DFT results

M'-type EuTaO₄ by r2SCAN => effective electron mass at 6° to the [101̄] direction 20 m0, effective electron mass at 4° to the [101] direction 34 m0